Calculated properties

When hexagonal perovskite barium nickel trioxide (+2% (0001) biaxial strain) is calculated with r²SCAN, the strain along the (0001) plane normal is -0.506 %.